crystal  symmetry  theory  remark  directionally averaged hole effective mass (harmonic mean) [m_e]
MgGe2O5  Cmcm  DFT-r2SCAN  doubtful  2.133